First-principles data

r²SCAN+rVV10 gives Bi2ZnTiO6 [P4mm] a Ti NQCC (absolute value) of 6.59 MHz and a highest nuclear quadrupole resonance frequency of titanium of 1.41 MHz.
r2SCAN meta-GGA predicts that CaPdPtIn5 [Imm2] has a Pd NQCC (absolute value) of 35.6 MHz and a highest nuclear quadrupole resonance frequency of palladium of 10.6 MHz.
r2SCAN meta-GGA predicts that LaRhCuGaSn [P4/nmm] has a Cu NQCC (absolute value) of 22.2 MHz, a highest nuclear quadrupole resonance frequency of copper of 11.1 MHz, a Ga-site Vzz of -3.72 ×10²¹ V/m², an asymmetry parameter η of the Ga EFG tensor of 0.00, a Ga NQCC (absolute value) of 15.4 MHz and a highest nuclear quadrupole resonance frequency of gallium of 7.68 MHz.
r2SCAN meta-GGA gives La2ScPt3Al4 [P-4m2] a Sc NQCC (absolute value) of 2.86 MHz and a highest nuclear quadrupole resonance frequency of scandium of 0.613 MHz.
r2SCAN meta-GGA gives Sr2AcBiO6 [P21/c] a Bi NQCC (absolute value) of 54.5 MHz, a highest nuclear quadrupole resonance frequency of bismuth of 8.39 MHz, an Ac-site Vzz of -15.3 ×10²¹ V/m² and an asymmetry parameter η of the Ac EFG tensor of 0.94.
r²SCAN+rVV10 gives CuInGeSe4 [I-4] an In NQCC (absolute value) of 10.5 MHz, a highest nuclear quadrupole resonance frequency of indium of 1.75 MHz, a Ge-site Vzz of 0.79 ×10²¹ V/m², an asymmetry parameter η of the Ge EFG tensor of 0.00, a Ge NQCC (absolute value) of 3.73 MHz and a highest nuclear quadrupole resonance frequency of germanium of 0.621 MHz.
r2SCAN meta-GGA gives GdOS [Cmce] an O NQCC (absolute value) of 0.580 MHz, a highest nuclear quadrupole resonance frequency of oxygen of 0.157 MHz, a S-site Vzz of 25.2 ×10²¹ V/m², an asymmetry parameter η of the S EFG tensor of 0.05, a S NQCC (absolute value) of 42.3 MHz and a highest nuclear quadrupole resonance frequency of sulfur of 21.2 MHz.
r²SCAN+rVV10 gives C12H9ClN4OS [P-1] a S NQCC (absolute value) of 36.1 MHz, a highest nuclear quadrupole resonance frequency of sulfur of 20.0 MHz, a Cl-site Vzz of 35.5 ×10²¹ V/m², an asymmetry parameter η of the Cl EFG tensor of 0.19, a Cl NQCC (absolute value) of 70.2 MHz and a highest nuclear quadrupole resonance frequency of chlorine of 35.3 MHz.
r2SCAN meta-GGA predicts that LaNiPdSnSb [P4/nmm] has a Ni NQCC (absolute value) of 1.82 MHz, a highest nuclear quadrupole resonance frequency of nickel of 0.908 MHz, a Pd-site Vzz of -2.55 ×10²¹ V/m², an asymmetry parameter η of the Pd EFG tensor of 0.00, a Pd NQCC (absolute value) of 40.6 MHz and a highest nuclear quadrupole resonance frequency of palladium of 12.2 MHz.
r2SCAN meta-GGA gives Cs3KCr2O8 [P-3m1] a Cr NQCC (absolute value) of 3.73 MHz and a highest nuclear quadrupole resonance frequency of chromium of 1.86 MHz.
r²SCAN+rVV10 predicts that CsKTl2Cl4 [P2/m] has a K NQCC (absolute value) of 0.671 MHz and a highest nuclear quadrupole resonance frequency of potassium of 0.373 MHz.
r2SCAN meta-GGA gives SrScSn [P4/nmm] a Sc NQCC (absolute value) of 5.13 MHz, a highest nuclear quadrupole resonance frequency of scandium of 1.10 MHz, a Sn-site Vzz of 3.74 ×10²¹ V/m² and an asymmetry parameter η of the Sn EFG tensor of 0.00.
r²SCAN+rVV10 gives KPrS2 [R-3m] a S NQCC (absolute value) of 0.172 MHz and a highest nuclear quadrupole resonance frequency of sulfur of 0.086 MHz.
r2SCAN meta-GGA predicts that Ca2Ag3InGa4 [P-4m2] has an In NQCC (absolute value) of 75.5 MHz and a highest nuclear quadrupole resonance frequency of indium of 12.6 MHz.
r2SCAN meta-GGA gives VPt8Zn2 [C2/m] a Zn NQCC (absolute value) of 6.57 MHz and a highest nuclear quadrupole resonance frequency of zinc of 1.90 MHz.
r2SCAN meta-GGA gives Rb2NaLi2ReO6 [C2/m] a Na NQCC (absolute value) of 4.56 MHz, a highest nuclear quadrupole resonance frequency of sodium of 2.47 MHz, a Li-site Vzz of -0.25 ×10²¹ V/m², an asymmetry parameter η of the Li EFG tensor of 0.98, a Li NQCC (absolute value) of 0.239 MHz and a highest nuclear quadrupole resonance frequency of lithium of 0.137 MHz.
r²SCAN+rVV10 gives BaRuGe [P4/nmm] a Ru NQCC (absolute value) of 83.1 MHz, a highest nuclear quadrupole resonance frequency of ruthenium of 24.9 MHz, a Ge-site Vzz of -0.08 ×10²¹ V/m², an asymmetry parameter η of the Ge EFG tensor of 0.00, a Ge NQCC (absolute value) of 0.373 MHz and a highest nuclear quadrupole resonance frequency of germanium of 0.062 MHz.
r²SCAN+rVV10 gives K2SnI2Cl2 [C2/m] a Cl NQCC (absolute value) of 11.8 MHz and a highest nuclear quadrupole resonance frequency of chlorine of 5.93 MHz.
r²SCAN+rVV10 gives C16H10ClN3O2Zn [P21/m] an O NQCC (absolute value) of 6.48 MHz, a highest nuclear quadrupole resonance frequency of oxygen of 1.80 MHz, a Cl-site Vzz of 9.78 ×10²¹ V/m², an asymmetry parameter η of the Cl EFG tensor of 0.05, a Cl NQCC (absolute value) of 19.3 MHz and a highest nuclear quadrupole resonance frequency of chlorine of 9.67 MHz.
r2SCAN meta-GGA gives Cu2GeS3 [Cmc21] a Ge NQCC (absolute value) of 38.1 MHz and a highest nuclear quadrupole resonance frequency of germanium of 6.08 MHz.
r2SCAN meta-GGA gives SrCuF6 [R-3m] a Cu NQCC (absolute value) of 1.78 MHz, a highest nuclear quadrupole resonance frequency of copper of 1.01 MHz, a F-site Vzz of 22.1 ×10²¹ V/m² and an asymmetry parameter η of the F EFG tensor of 0.23.
r²SCAN+rVV10 predicts that Ni(IO3)2·4H2O [P21/c] has an I NQCC (absolute value) of 916 MHz and a highest nuclear quadrupole resonance frequency of iodine of 274 MHz.
r2SCAN meta-GGA predicts that CaZrCu2 [P4/mmm] has a Zr NQCC (absolute value) of 29.3 MHz, a highest nuclear quadrupole resonance frequency of zirconium of 8.79 MHz, a Cu-site Vzz of -1.22 ×10²¹ V/m², an asymmetry parameter η of the Cu EFG tensor of 0.00, a Cu NQCC (absolute value) of 6.50 MHz and a highest nuclear quadrupole resonance frequency of copper of 3.25 MHz.
r2SCAN meta-GGA predicts that K2SrP4O12 [I-4] has a Sr NQCC (absolute value) of 2.03 MHz, a highest nuclear quadrupole resonance frequency of strontium of 0.338 MHz, a P-site Vzz of -8.19 ×10²¹ V/m² and an asymmetry parameter η of the P EFG tensor of 0.60.